DFT results

Within HISS, the Re_Zr defect in monoclinic O₂Zr (net magnetization 2 μB (q = -1), 1 μB (q = -2), metastable geometry for q = -2) (remark: one charge is never the lowest (negative U); a lower electronic state was found; such values missed their lab check) is found to have a vertical excitation energy from the defect level to the CBM, initial charge state -2 of 1.07 eV.